DFT results

MEAM (force field) predicts that Co<sub>4</sub>MnNi<sub>4</sub> in I4/mmm, no. 139 has a volume of 11.1 Å³ per atom.